DFT results

## orthorhombic platinum manganese (#51)
HSE06 results
remark: not the ground state; doubtful
formation energy: -0.78 eV per atom

## monoclinic InGa2BP4 (#6)
rMS-RPBEl results
remark: doubtful: it includes the strain energy of another functional's geometry
formation energy: -0.13 eV per atom

## tetragonal Zr2FeHg (#123)
RPA@PBEsol results
remark: doubtful: it includes the strain energy of another functional's geometry
formation energy: -0.20 eV per atom

## tetragonal BSi2Bi (#122)
PBEsol results
formation energy: 0.27 eV per atom

## Ir4P4TeS3 (R3)
PBEsol results
formation energy: -0.70 eV per atom

## orthorhombic magnesium gallium sulfide (#63)
PBEsol results
formation energy: -0.78 eV per atom

## tetragonal Y2Sc2CAs2 (#139)
rVV10 results
formation energy: -1.02 eV per atom

## orthorhombic TiIr (#62)
r2SCAN+rVV10 results
formation energy: -0.86 eV per atom